Calculated properties

When the (010) RuPtO4 surface (space group P2_1/c) (4.5 Å film) is calculated with PBEsol+DMFT, the maximum dynamically screened moment of a d shell in the paramagnetic state is 0.297 Bohr magnetons and the max. instantaneous d moment is 1.617 Bohr magnetons.
When the (10-11) surface of Fe3Ga2 (space group R-3m) (10.1 Å film) is calculated with PBEsol+DMFT, the maximum dynamically screened moment of a d shell in the paramagnetic state is 2.437 Bohr magnetons and the max. instantaneous d moment is 2.689 Bohr magnetons.